trigonal SnEuTeO6 (P312) | DFT (r2SCAN) | Eu 5d electron count per atom (filled states): 0.7 | normalized first moment of the occupied Eu 5d projected density of states about E_F: -6.04 eV | Eu 4f electron count per atom (filled states): 6.8 | normalized first moment of the occupied Eu 4f projected density of states about E_F: -0.29 eV | Sn 5s electron count per atom (filled states): 0.7 | normalized first moment of the occupied Sn 5s projected density of states about E_F: -9.60 eV
tetragonal Ag2EuBaSe2F2 (P4mm) | DFT (r2SCAN) | saturation magnetisation μ_0M_s: 0.48 T | degree of spin polarisation at the Fermi energy: 88 %